{"compound": "tetragonal Ti₂Ge", "space_group": "I4/mmm", "system": "(0 0 1)-oriented surface, 14.3 Å film", "method": "hybrid DFT (HSE06)", "WF [eV]": 3.68}
{"compound": "orthorhombic Ti₂Ni₂GeSi", "space_group": "Pmc2₁", "system": "(0 1 0)-oriented surface, 14.0 Å film", "method": "r2SCAN+rVV10", "WF [eV]": 4.01}
{"compound": "Sc5Ag4Zn", "space_group": "P4/mmm", "system": "(110) surface, 4.8 Å film", "method": "DFT (PBEsol)", "WF [eV]": 3.67}
{"compound": "orthorhombic YScGe₂", "space_group": "Pmc2₁", "system": "(1 1 0)-oriented surface, 9.4 Å film", "method": "SOGGA", "WF [eV]": 3.05}
{"compound": "orthorhombic CaMgGe", "space_group": "Pnma", "system": "(1 0 0)-oriented surface, 14.8 Å film", "method": "DFT (PBEsol)", "remark": "doubtful", "WF [eV]": 2.15}
{"compound": "TiMo4S8Se2", "system": "neutral Se-on-Mo antisite (site 3 of 4) in a sheet, 30-atom cell", "method": "MS-PBEl", "remark": "doubtful", "WF [eV]": 5.47}
{"compound": "BaAuIn3", "space_group": "I4mm", "system": "(100) surface, 7.1 Å film", "method": "hybrid DFT (HSE06)", "WF [eV]": 3.56}
{"compound": "cubic MgPtCuIn", "space_group": "F-43m", "system": "(1 1 0)-oriented surface, 6.7 Å film", "method": "DFT (r2SCAN)", "WF [eV]": 4.32}
{"compound": "Ni6SnSe2", "space_group": "I4mm", "system": "(100) surface, 5.5 Å film", "method": "DFT (r2SCAN)", "WF [eV]": 4.67}
{"compound": "orthorhombic CaMgIn", "space_group": "Pnma", "system": "(0 0 1)-oriented surface, 8.7 Å film", "method": "r2SCAN+SOC", "WF [eV]": 3.14}
{"compound": "tetragonal TiRu₂Pt₂Al₃", "space_group": "P4mm", "system": "(1 1 0)-oriented surface, 10.9 Å film", "method": "DFT (PBEsol)", "WF [eV]": 4.74}
{"compound": "orthorhombic Hf₂AlSi₂", "space_group": "Immm", "system": "(1 0 0)-oriented surface, 3.8 Å film", "method": "r2SCAN+rVV10+SOC", "remark": "doubtful: the cells may differ in a second way, such as a distortion that only some of them made, so their differences needn't come from the stated change", "WF [eV]": 4.53}
{"compound": "Ti₃Nb₃GeSi₂", "system": "(10-10) slab, about 12 Å thick (on the ordered crystal's own axes), with Sn for the outermost Si", "method": "DFT (PBEsol)", "WF [eV]": 4.37}
{"compound": "monoclinic Co₃Ni₂O₈", "space_group": "C2/m", "system": "(1 0 0)-oriented surface, 4.4 Å film", "method": "r2SCAN+rVV10", "WF [eV]": 5.63}
{"compound": "orthorhombic Sc₂Pt₅Zn", "space_group": "Pbam", "system": "(1 0 0)-oriented surface, 13.9 Å film", "method": "OFR2", "WF [eV]": 3.97}
{"compound": "WMoCr", "space_group": "P4/nmm", "system": "(100) surface, 9.1 Å film", "method": "HSE12s+SOC", "WF [eV]": 3.86}
{"compound": "rhombohedral tin sesquiselenide", "space_group": "R-3m", "system": "2D sheet, 2 layers", "method": "DFT (r2SCAN)", "WF [eV]": 5.03}
{"compound": "tetragonal Rh₂ZnIn₅", "space_group": "P4₂/m", "system": "(0 0 1)-oriented surface, 7.1 Å film", "method": "r2SCAN+rVV10", "WF [eV]": 4.28}
{"compound": "La3P2S", "space_group": "P-3m1", "system": "(11-20) surface, 8.4 Å film", "method": "WC", "WF [eV]": 2.51}
{"compound": "tetragonal Nb₅W₄", "space_group": "I4/mmm", "system": "(1 1 0)-oriented surface, 13.7 Å film", "method": "DFT (r2SCAN)", "WF [eV]": 4.63}
{"compound": "tetragonal Ta₅W₃", "space_group": "P4/mmm", "system": "(1 1 0)-oriented surface, 4.6 Å film", "method": "hybrid DFT (HSE06)", "WF [eV]": 4.74}
{"compound": "Cs2BiF6", "space_group": "Fm-3m", "system": "(111) surface, 10.7 Å film", "method": "hybrid DFT (HSE06)", "WF [eV]": 5.79}
{"compound": "tetragonal MnAgAl₂", "space_group": "P4/mmm", "system": "(1 1 0)-oriented surface, 3.9 Å film", "method": "r2SCAN+SOC", "WF [eV]": 4.28}
{"compound": "Nb2WMo2S10", "system": "Fe substituting for Mo (site 2 of 2) in a sheet, 1 in 4", "method": "hybrid DFT (HSE06)", "WF [eV]": 6.05}